Simulation summary

formula; space group; system; functional; energy relative to the unstrained cell [meV/atom]; mean in-plane stress, positive in tension [GPa]
trigonal Te; P3_121; (0001) in-plane biaxial strain of +2%; r²SCAN; 1.080; 0.290